DFT results

* RuSrGe3 in I4mm: N12 (remark: doubtful: it includes the strain energy of another functional's geometry) formation enthalpy -0.39 eV/atom